Ti9Zn3CN2 (space group No. 164) | PET-MAD-S 1.6 (machine-learned potential) | G_VRH 54.67 GPa | Hill Young's modulus EH 146.6 GPa | ω_max(Γ) of the simulation cell 736.8 cm^-1 | ΔE_mix vs. Pm-3m Ti3ZnN and Pm-3m Ti3ZnC -4.408 meV/atom | VRH Poisson's ratio 0.341 | polycrystalline longitudinal sound velocity 6.497 km s⁻¹
TaMoRuCoRh4 (space group Amm2) | MACE-MPA-0 (machine-learned potential) | G_VRH 131.4 GPa | Hill Young's modulus EH 342.0 GPa | ω_max(Γ) of the simulation cell 235.1 cm^-1 | ΔE_mix vs. Amm2 TaMoRuCo5 and Amm2 TaMoRuRh5 6.169 meV/atom | VRH Poisson's ratio 0.302 | polycrystalline longitudinal sound velocity 6.105 km s⁻¹
Ba2CaFeO6 (space group Fm-3m) | MACE-MPA-0 (machine-learned potential) | G_VRH 43.22 GPa | Hill Young's modulus EH 112.4 GPa | elastic tensor component C11 150.8 GPa | elastic tensor component C12 65.72 GPa | elastic tensor component C44 43.69 GPa | VRH Poisson's ratio 0.301
Ti6C3O2 (space group No. 12) | MACE-MPA-0 (machine-learned potential) | G_VRH 124.4 GPa | Hill Young's modulus EH 311.4 GPa | VRH Poisson's ratio 0.252 | polycrystalline longitudinal sound velocity 8.756 km s⁻¹ | transverse wave speed cT in a polycrystalline solid 5.045 km s⁻¹ | θD from the mean sound velocity 750.5 K
CuAgBiO3 (space group No. 7) | GGA-PBEsol | G_VRH 24.28 GPa | Hill Young's modulus EH 65.82 GPa | VRH Poisson's ratio 0.355 | polycrystalline longitudinal sound velocity 3.570 km s⁻¹ | transverse wave speed cT in a polycrystalline solid 1.691 km s⁻¹ | θD from the mean sound velocity 235.2 K
Sr5CaSeTe5 (space group No. 8) | PET-MAD-S 1.6+D3(BJ) (machine-learned potential) | G_VRH 24.03 GPa | Hill Young's modulus EH 59.69 GPa | ω_max(Γ) of the simulation cell 177.2 cm^-1 | ΔE_mix vs. C2/m Sr6SeTe5 and C2/m Ca6SeTe5 6.315 meV/atom | VRH Poisson's ratio 0.242 | polycrystalline longitudinal sound velocity 3.855 km s⁻¹
W3Mo4 (space group No. 12) | MACE-MPA-0 (machine-learned potential) | G_VRH 130.3 GPa | Hill Young's modulus EH 346.0 GPa | VRH Poisson's ratio 0.328 | polycrystalline longitudinal sound velocity 6.027 km s⁻¹ | transverse wave speed cT in a polycrystalline solid 3.049 km s⁻¹ | θD from the mean sound velocity 405.2 K
WSi3O8 (space group No. 21) | CHGNet 0.3.0 (machine-learned potential) | G_VRH 77.58 GPa | Hill Young's modulus EH 204.7 GPa | ω_max(Γ) of the simulation cell 917.1 cm^-1 | VRH Poisson's ratio 0.319 | polycrystalline longitudinal sound velocity 7.296 km s⁻¹ | transverse wave speed cT in a polycrystalline solid 3.759 km s⁻¹
W2CoPt (space group No. 139) | MACE-MPA-0 (machine-learned potential) | G_VRH 128.8 GPa | Hill Young's modulus EH 338.3 GPa | elastic tensor component C11 406.9 GPa | elastic tensor component C12 305.5 GPa | elastic tensor component C13 199.5 GPa | elastic tensor component C33 494.9 GPa
Al2Te3 (space group No. 148) | GGA-PBEsol | G_VRH 23.67 GPa | Hill Young's modulus EH 59.38 GPa | elastic tensor component C11 84.53 GPa | elastic tensor component C12 30.60 GPa | elastic tensor component C13 18.07 GPa | elastic tensor component C33 65.87 GPa
Ag3Cu (space group No. 166) | EAM (force field) | G_VRH 36.69 GPa | Hill Young's modulus EH 99.67 GPa | elastic tensor component C11 181.4 GPa | elastic tensor component C12 91.57 GPa | elastic tensor component C13 81.44 GPa | elastic tensor component C33 185.0 GPa
Sb2SeTe2 (space group No. 11) | PET-MAD-S 1.6+D3(BJ) (machine-learned potential) | G_VRH 16.83 GPa | Hill Young's modulus EH 42.08 GPa | VRH Poisson's ratio 0.250
BeZnSi2As4 (space group No. 82) | PET-MAD-S 1.6 (machine-learned potential) | G_VRH 51.55 GPa | Hill Young's modulus EH 125.4 GPa | elastic tensor component C11 120.3 GPa | elastic tensor component C12 49.72 GPa | elastic tensor component C13 50.10 GPa | elastic tensor component C33 121.8 GPa
In3BiTe (space group No. 11) | GGA-PBEsol | G_VRH 11.31 GPa | Hill Young's modulus EH 29.13 GPa | VRH Poisson's ratio 0.288 | polycrystalline longitudinal sound velocity 2.241 km s⁻¹ | transverse wave speed cT in a polycrystalline solid 1.222 km s⁻¹ | θD from the mean sound velocity 130.8 K
In2Po5 (space group No. 12) | PET-MAD-S 1.6+D3(BJ) (machine-learned potential) | G_VRH 10.33 GPa | Hill Young's modulus EH 27.06 GPa | VRH Poisson's ratio 0.309
MgMnZn6 (space group Amm2) | PET-OMat-S (machine-learned potential) (remark: doubtful: it relaxed to a cell whose proportions differ from the given one's by over 8%) | G_VRH 19.82 GPa | Hill Young's modulus EH 54.13 GPa | VRH Poisson's ratio 0.365 | polycrystalline longitudinal sound velocity 3.812 km s⁻¹ | transverse wave speed cT in a polycrystalline solid 1.755 km s⁻¹ | θD from the mean sound velocity 237.6 K
Mg3LuSc2N3O3 (space group C2/m) | SevenNet-l3i5 (machine-learned potential) | G_VRH 113.6 GPa | Hill Young's modulus EH 277.1 GPa | ω_max(Γ) of the simulation cell 614.5 cm^-1 | ΔE_mix vs. P4/mmm MgScNO and P4/mmm MgLuNO 3.919 meV/atom | VRH Poisson's ratio 0.220 | polycrystalline longitudinal sound velocity 7.723 km s⁻¹
Zn4Si3GeO12 (space group No. 146) | rigid-ion Morse (force field) | G_VRH 92.53 GPa | Hill Young's modulus EH 243.6 GPa | ω_max(Γ) of the simulation cell 924.1 cm^-1 | ΔE_mix vs. R3c ZnGeO3 and R3c ZnSiO3 4.873 meV/atom | VRH Poisson's ratio 0.316 | polycrystalline longitudinal sound velocity 7.809 km s⁻¹
Ba3Sc4O9 (space group No. 166) | GGA-PBEsol | G_VRH 67.12 GPa | Hill Young's modulus EH 171.8 GPa | elastic tensor component C11 242.7 GPa | elastic tensor component C12 81.20 GPa
Fe2PtNi (space group No. 166) | MACE-MPA-0 (machine-learned potential) | G_VRH 69.95 GPa | Hill Young's modulus EH 187.1 GPa | elastic tensor component C11 318.5 GPa | elastic tensor component C12 144.9 GPa | elastic tensor component C13 120.5 GPa | elastic tensor component C33 317.1 GPa
Cs2Sr4BiSbO10 (space group No. 12) | MACE-MPA-0 (machine-learned potential) | G_VRH 43.36 GPa | Hill Young's modulus EH 109.9 GPa | ω_max(Γ) of the simulation cell 641.5 cm^-1 | ΔE_mix vs. Immm CsSr2BiO5 and Immm CsSr2SbO5 -1.738 meV/atom | VRH Poisson's ratio 0.267 | polycrystalline longitudinal sound velocity 4.861 km s⁻¹
Lu8C3N (space group R-3m) | PET-MAD-S 1.6 (machine-learned potential) | G_VRH 39.28 GPa | Hill Young's modulus EH 96.76 GPa | elastic tensor component C11 153.3 GPa | elastic tensor component C12 45.39 GPa | elastic tensor component C13 19.47 GPa | elastic tensor component C33 91.14 GPa
KCaBiI6 (space group No. 149) | PET-OMAD-S (machine-learned potential) | G_VRH 4.24 GPa | Hill Young's modulus EH 11.09 GPa | elastic tensor component C11 19.17 GPa | elastic tensor component C12 9.41 GPa | elastic tensor component C13 6.77 GPa | elastic tensor component C33 9.87 GPa
BaSrAu6Ga4 (space group P6/mmm) | PET-OMat-S (machine-learned potential) | G_VRH 19.60 GPa | Hill Young's modulus EH 53.64 GPa | elastic tensor component C11 84.75 GPa | elastic tensor component C12 46.57 GPa | elastic tensor component C13 61.59 GPa | elastic tensor component C33 127.5 GPa